Calculated properties

r2SCAN+D4 predicts that Bi3SbTe6 (R3m) ((0001) in-plane biaxial strain of -2.4%) has a calculated lowest direct band-gap energy E_dir of 0.481 eV. DFT (PBEsol) gives titanium orthosilicate (Pmma) a calculated lowest direct band-gap energy E_dir of 3.332 eV. GW (G0W0@PBE) gives orthorhombic BTO ((010) in-plane biaxial strain of -4.5%) a calculated lowest direct band-gap energy E_dir of 4.177 eV. Experiment gives unstrained BaTiO3 (tetragonal, P4mm) a smallest direct gap of 3.13 eV (single crystal, 298 K, from k^2 extrapolation, optical absorption edge). optB86b-vdW gives 2H-silicon carbide (P6_3mc) (hexagonal wurtzite as starting point) a calculated lowest direct band-gap energy E_dir of 4.002 eV. Measurements on SiC (cubic, F-43m) find a smallest direct gap of 6.0 eV (300 K). r2SCANh gives NaKClI (R3m) (at 2 GPa) a calculated lowest direct band-gap energy E_dir of 4.786 eV. DFT (PBE) predicts that HfSi2O6 (C222) (+3.6% shear strain between [100] and [001]) has a calculated lowest direct band-gap energy E_dir of 5.310 eV. DFT (PBEsol) predicts that Na4SiCS6 (C2) has a calculated lowest direct band-gap energy E_dir of 1.678 eV. HSE06 hybrid DFT gives YAl3O6 (R3) (on the lattice of ScAl3O6) a calculated lowest direct band-gap energy E_dir of 7.323 eV. B3LYP predicts that wurtzite copper iodide (P6_3mc) (uniaxial ε_[0001] = +1.6%, ε⊥ = 0) has a calculated lowest direct band-gap energy E_dir of 2.613 eV. Measurements on unstrained CuI (F-43m) find a band gap of 3.1 eV (approximate value). GLLB-SC gives ScCu2InO4 (C2/m) a calculated lowest direct band-gap energy E_dir of 2.832 eV. rSCAN predicts that B3 beryllium selenide (uniaxial strain ε = -2.4% along [111]) has a calculated lowest direct band-gap energy E_dir of 4.878 eV. In the lab, unstrained BeSe (zincblende, F-43m) shows a smallest direct gap of 5.5 eV (direct gap at zone centre). HSE03 gives GeBiSbTe4 (R-3m) (uniaxial strain ε = -1% along [1-100]) a calculated lowest direct band-gap energy E_dir of 0.654 eV. Measurements on unstrained GeBiSbTe4 (trigonal, R-3m) find a band gap of 0.2 eV. HSEsol gives Pb2TiSnO6 (P4/mmm) a calculated lowest direct band-gap energy E_dir of 3.032 eV. HSE06@PBE gives cubic MgPb2TeO6 ((001) in-plane biaxial strain of +1%) a calculated lowest direct band-gap energy E_dir of 3.844 eV. HSE06 hybrid DFT gives Y2ScAlO6 (P-6m2) a calculated lowest direct band-gap energy E_dir of 4.895 eV. HSEsol predicts that BaAl2HfO6 (P4/mmm) has a calculated lowest direct band-gap energy E_dir of 3.927 eV. r2SCAN meta-GGA predicts that GeSiO4 (Cmmm) has a calculated lowest direct band-gap energy E_dir of 3.421 eV. MS2 gives LiCd5O3F5 (R3m) a calculated lowest direct band-gap energy E_dir of 0.976 eV. DFT (PBE) gives Rb2TaNbO6 (Fm-3m) a calculated lowest direct band-gap energy E_dir of 1.695 eV. PBE+D3(BJ) predicts that In2Ga6Se5S3 (P3m1) (-0.8% uniaxial strain along [11-20]) has a calculated lowest direct band-gap energy E_dir of 0.829 eV. DFT (PBEsol) gives Zr2Br5Cl3 (P1) a calculated lowest direct band-gap energy E_dir of 2.774 eV. DFT-LDA gives TiSn2S6 (P-3m1) ((0001) in-plane biaxial strain of -1.2%) a calculated lowest direct band-gap energy E_dir of 0.513 eV. PBEsol+D3(BJ) gives a 2D sheet of BiSbTe3 (-1% equibiaxial in-plane strain) a calculated lowest direct band-gap energy E_dir of 1.098 eV. PBE+D3(BJ) gives HgZnS2 (P63mc) (+0.75% uniaxial strain along [1-100]) a calculated lowest direct band-gap energy E_dir of 0.627 eV.